With PBEsol, we obtain for the (001) orthorhombic MnP surface (space group Pnma) (8.7 Å film) (remark: doubtful) a work function of 5.06 eV.

Calculations on a (110) film of BeAlB (about 9 Å thick, with Mg for the outermost Al) with PBEsol yield a work function of 3.88 eV.

With WC, we obtain for the (10-10) surface of delta′-NbN (space group P63/mmc) (10.1 Å film) a work function of 3.83 eV. Experimentally, NbN (phase not stated) has a work function of 3.92 eV.

Calculations on a sheet of Ti2Te2P (space group R-3m) (2 layers) with PBE+D3(BJ) yield a work function of 4.91 eV.

Calculations on the (10-10) hexagonal TaN surface (space group P6_3/mmc) (10.1 Å film) with PBE yield a work function of 4.38 eV. As measured, TaN (phase not stated) has a work function of 4.3 eV (film, approximate, gate metal).

Calculations on the (0001) hexagonal Ge surface (space group P6_3/mmc) (17.4 Å film) with PBEsol yield a work function of 4.25 eV. In the lab, Ge (diamond, Fd-3m) shows a work function of 5 eV.

Calculations on the (110) tetragonal Al2NiCo surface (space group P4/mmm) (6.0 Å film) with PBEsol yield a work function of 4.87 eV.

Calculations on the (11-20) hexagonal AlSrSi surface (space group P-6m2) (4.2 Å film) with WC yield a work function of 3.39 eV.

With r2SCAN+SOC, we obtain for the (111) surface of NaTh3 (space group Pm-3m) (11.4 Å film) a work function of 3.41 eV.

Calculations on the (11-20) rhombohedral Al6Ni surface (space group R-3m) (7.1 Å film) with PBEsol yield a work function of 4.19 eV.

Calculations on the (010) orthorhombic TiZrSi4 surface (space group Amm2) (5.4 Å film) with r²SCAN yield a work function of 4.42 eV.

Calculations on the (100) monoclinic Ta4ZrC5 surface (space group C2/m) (4.6 Å film) with PBEsol yield a work function of 4.51 eV. In the lab, Ta0.8Zr0.2C (alloy) shows a work function of 4.01 eV (polycrystal, 1800 K, effective work function for A = 120 A/cm2/K2, vacuum hot-pressed, thermionic emission).

With PBE, we obtain for bismuth-site zirconium (ZrBi) in a sheet of BiSbSe3 (1 in 7) (remark: doubtful) a work function of 4.18 eV.

Calculations on the (110) L10 CuAu surface (8.0 Å film) with PBE yield a work function of 4.85 eV.

With LDA, we obtain for a sheet of NbW2S3Se3 (space group Cm) (2 layers) a work function of 5.77 eV.

Calculations on the (001) surface of CoFe (space group P2/c) (8.0 Å film) with PBEsol yield a work function of 4.49 eV.